DFT results

Compound	Space group	System	Functional	Remark	Result
Ca₂CuAl₃	R3̄m	-	MACE-MPA-0 (machine-learned potential)	-	bulk modulus B 60 GPa
Lu₂AgP₂O	C2/m	-	MACE-MPA-0 (machine-learned potential)	without LO-TO splitting	ω_max(Γ) 460 cm-1
Mg₃AsBr₃	Pm	-	GGA-PBEsol	-	effective mass of electrons 0.24 m0
Ti₂Pt₂S₆TeSe	Cm	-	rVV10	-	formation energy -0.8 eV/atom
Al₃TiRh₄	P4/mmm	using the Mg₃TiRh₄ cell parameters	GGA-PBEsol	without LO-TO splitting	ω_max(Γ) 333 cm-1
GaAl₂As₃	P3m1	-	BLYP	-	volume 25 Å³ per atom
K2ScBiTe4	P2/m	-	mBEEF	-	formation energy -1.1 eV/atom
NiCuAl2	P3m1	-	SevenNet-l3i5 (machine-learned potential)	-	formation energy -0.1 eV/atom
Zn₇S₄Se₃	R3m	-	GGA-PBEsol	-	calculated band-gap energy 1.4 eV
IrRhPt₄Al₆	I4/mmm	-	r²SCAN	-	volume 14 Å³ per atom
BeZn₃Se₄	P4̄3m	-	r²SCAN+D3(BJ)	-	volume 21 Å³ per atom
Sc2C3N6	C2/m	-	GGA-PBEsol	-	volume 11 Å³ per atom
Ba2HgSOBr2	Cm	-	HSE	-	average O nearest-neighbor distance 2.019 Å; average S nearest-neighbor distance 2.290 Å
SrMgZnAl	F4̄3m	at 1.5 GPa	GGA-PBEsol	-	volume 22 Å³ per atom
Fr2Ga2P2O	C2/m	-	r²SCANh	-	volume 26 Å³ per atom
NaAg₂InCl₆	R3	-	GGA-PBEsol	-	bulk modulus B 34 GPa